crystal; space group; case; method; IP [eV]
YAgSe2; P-3m1; (11-20) surface, 4.0 Å film; DFT-LDA; 5.62
MgPb2SSe2(010) slab; Imm2; film thickness 5.9 Å; r²SCAN; 4.52
Ga3AlBAs5(010) slab; Cm; film thickness 5.8 Å; PBEsol+D3(BJ); 5.07
B5P2AsSb2(100) slab; C2; film thickness 7.7 Å; HSE; 5.14
CsBr2; I4/mmm; (110) surface, 13.8 Å film; HISS+SOC; 6.54
ZrSnS4; -; free-standing 2D crystal; HSE; 7.29
ordered Cs0.5Rb0.5YSe2(11-20) slab; P-6m2; film thickness 10.4 Å; r²SCAN; 4.28
CaAuSb; -; thin (10-10)-oriented layer, thickness: approx. 8 Å; WC; 4.33